Crystal  Case  Functional  Remark  Result
hydrogenated amorphous silicon carbide (SiC:H) with 42% H (modelled as Si40C44H60)  reaction Si-Si + CH3OH → Si-OCH3 + H-Si of one molecule with one Si-Si bond, at one 2.39 Å bond picked for a low transition state, with the attacked Si bonded to 2 C and 2 Si, and the leaving Si to 1 H, 2 C and 1 Si at angles of 98°, 116° and 116° to the bond, with the molecule beside it, before it reacts  r2SCAN+rVV10  the glass is a bond-switching model  partial charge of the attacked silicon from Bader analysis 1.52 e; leaving Si Bader charge 2.01 e; Bader charge of the oxygen from the molecule -1.20 e; Bader charge on the transferred H atom 0.61 e
oxidation of the Ge–Si bond in GeH2(OH)-SiH3 (a cluster model of SiGe) by aqueous H2O2 in the presence of HF  3 further explicit waters, etchant at 1 mol/L, its parts already together, multistep oxidation  ωB97M-V/C-PCM//B3LYP-D4  this method missed its lab check; the change with temperature is unreliable; ωB97M-V's barriers for Ge and SiGe are far above those from measured etch rates  log10 of the Eyring rate constant per bond (s⁻¹) at 80 °C and 1 M preassociated etchant -1.2
reaction Al(iPr-amd)(CH3)* → Al(iPr-amd)* + CH3* on Al/Cu-terminated θ-CuAl2(101)  iPr-amd: N,N'-diisopropylacetamidinate  rev-vdW-DF2  -  aluminum-carbon distance in the activated complex (bond being broken) 2.53 angstrom; abs(ν_imag) at the TS, rigid slab 76 cm^-1; Bader charge on the adsorbate in the transition state (net) 0.35 e; ΔE_ZPE‡ for the forward reaction -0.01 eV
amorphous phase of In-Ga-Zn-O with 1:1:2 cation stoichiometry  nearest metal to an H on metal at an O vacancy holding two H (charge 0)  r2SCAN  such values missed their lab check, which had only other elements; a learned potential made the glass; some sites include a lasting rearrangement of the glass  site-averaged magnitude of C_Q for ¹¹⁵In (7 sites with In in that position) 336 MHz; magnitude of the ¹¹⁵In NQCC C_Q, lowest of 7 In-occupied sites 193 MHz; max abs(C_Q) for ¹¹⁵In over 7 sites where that atom is In 506 MHz; 1σ spread in the magnitude of C_Q(¹¹⁵In) across 7 In sites 111 MHz